DFT results

tetragonal CsIF (I4/mmm), (101) facet, 8.5 Å film by r²SCAN+D3(BJ) (remark: doubtful: it includes the strain energy of another functional's geometry) => surface energy per unit area 0.2 J m⁻²
orthorhombic Cu2Ca3O5 (Immm) by PBEsol+U => density of states within about 0.4 eV of the Fermi energy 0.192 states/eV per atom
Ta4Cr, (100) film, about 7 Å thick ({210} on the underlying cubic axes), with Hf for the outermost Ta by WC => density of states within about 0.2 eV of the Fermi energy 1.305 states/eV per atom
Ba2RhPdGa (P4/nmm), neutral Ga vacancy, 30-atom cell, from the pure elements by DFT (LDA) (remark: doubtful: it includes the strain energy of another functional's geometry) => energy of formation 2.7 eV
fcc nickel, (111) facet, 6.0 Å film by DFT (PBEsol) => surface energy per unit area 2.3 J m⁻²; vs observed: Ni (fcc, Fm-3m): mean surface energy 1.8 J/m²
MoSi2-type PdTi2 (I4/mmm), lutetium-for-titanium substitution, 1 in 18 by DFT (r2SCAN) => density of states within about 0.4 eV of the Fermi energy 0.714 states/eV per atom
rhombohedral LuNaSe2 (R-3m), (10-10) facet, 10.4 Å film by DFT (PBEsol) => electron work function 4.2 eV
BaSrPt (P3m1), (11-20) surface, 6.6 Å film by rev-vdW-DF2 => theoretical energy gap 0.0 eV
MoSi7C8 (P3m1) by DFT (r2SCAN) => density of states within about 0.4 eV of the Fermi energy 0.114 states/eV per atom
SrCaBi6 (P4/mmm), Y substituting for Sr, 1 in 4 by DFT (r2SCAN) (remark: doubtful) => density of states within about 0.4 eV of the Fermi energy 0.532 states/eV per atom
cubic Ni3CuCo16Ti4 (P-43m) by DFT (r2SCAN) (remark: doubtful) => formation enthalpy -0.1 eV atom⁻¹
rhombohedral Y8Sb3PTe4 (R-3m), bismuth-for-antimony substitution, 1 in 6 by SevenNet-0 (machine-learned potential) => energy of substitution 0.6 eV
tetragonal InBa2O3F (P4/nmm), (100) facet, 8.3 Å film by hybrid DFT (HSE06) => CBM depth below vacuum 2.2 eV
orthorhombic Ir4ScLa2Sb3 (C222), silver-for-iridium substitution (site 1 of 3), 1 in 12 by r²SCAN+rVV10 => density of states within about 0.4 eV of the Fermi energy 0.580 states/eV per atom
Nb2Pd3 (Fmmm) by DFT (r2SCAN) => average volume per atom 16 Å^3/atom
rhombohedral MoScO2 (R-3m), (11-20) facet, 10.6 Å film by hybrid DFT (HSE06) => electron work function 2.1 eV
orthorhombic Ti2CaO4 (Cmcm), scandium-for-calcium substitution, 1 in 6 by hybrid DFT (HSE06) => density of states within about 0.4 eV of the Fermi energy 0.118 states/eV per atom
tetragonal AlGaAg2Y (P4/nmm) by DFT (PBEsol) => density of states within about 0.2 eV of the Fermi energy 0.531 states/eV per atom
PdTa2Te6 (C2/m), neutral Te vacancy (site 1 of 3), 27-atom cell, from the pure elements by optB88-vdW (remark: doubtful: it includes the strain energy of another functional's geometry) => energy of formation 2.3 eV
rhombohedral Zn2Hg2SeTe3 (R3m), phosphorus-for-selenium substitution, 1 in 4 by MACE-MPA-0 (machine-learned potential) => energy of substitution 1.0 eV
trigonal BiSnIn (P3m1), (11-20) facet, 6.8 Å film by r²SCAN+SOC (remark: doubtful) => density of states within about 0.2 eV of the Fermi energy 0.333 states/eV per atom
tetragonal In5IrCe (P4/mmm), manganese-for-iridium substitution, 1 in 4 by vdW-DF-cx (remark: doubtful) => total spin magnetic moment of the cell 5.53 μB
hexagonal TiSe (titanium(II) selenide) (P-6m2) by optB86b-vdW (remark: doubtful: it includes the strain energy of another functional's geometry) => formation enthalpy -1.2 eV atom⁻¹; vs observed: TiSe (phase not stated): formation enthalpy -222 kJ/mol, or -1.15 eV/atom (298.15 K, provisional value, uncertainty 42 kJ/mol, phase homogeneity range uncertain, calorimetry)
trigonal AlIn3P2As2 (P3m1), neutral arsenic vacancy (next to 4 In), 32-atom cell by hybrid DFT (HSE06) => theoretical HOMO-LUMO gap 0.000 eV
monoclinic Ca2SiO4 (calcium orthosilicate) (C2/c), (001) facet, 8.9 Å film by r²SCAN+rVV10 (remark: doubtful: it includes the strain energy of another functional's geometry) => surface energy per unit area 0.9 J m⁻²
BaTiN2 (P4/nmm), neutral H interstitial, 32-atom cell by DFT (r2SCAN) => maximum change in position of a host atom 0.150 angstrom
hexagonal SiO2 (silicon(IV) oxide) (P6322), iridium-for-silicon substitution, 1 in 12 by DSH => theoretical HOMO-LUMO gap 6.159 eV, total spin magnetic moment of the cell 1 μB, largest local spin magnetic moment μ_spin 0.728 μB
monoclinic PtSnZrS6 (Cm) by r²SCAN+rVV10 => formation enthalpy -1.0 eV atom⁻¹
tetragonal BiPt9Hf2 (P4/mmm), neutral platinum vacancy (site 2 of 4), 24-atom cell, from the pure elements by hybrid DFT (HSE06) (remark: doubtful: it includes the strain energy of another functional's geometry) => energy of formation 2.4 eV
rhombohedral VWNb3C5 (R3m), neutral niobium vacancy (site 2 of 3), 40-atom cell, from the pure elements by hybrid DFT (HSE06) (remark: doubtful: it includes the strain energy of another functional's geometry) => energy of formation 4.5 eV
cubic SrGeF6 (strontium hexafluorogermanate) (Fm-3m) by PET-MAD-S 1.6 (machine-learned potential) (remark: without LO-TO splitting) => top zone-centre optical mode 656 cm^-1
tetragonal Sn2InAg (P4/mmm), cadmium-for-silver substitution, 1 in 9 by hybrid DFT (HSE06) => energy of substitution 0.0 eV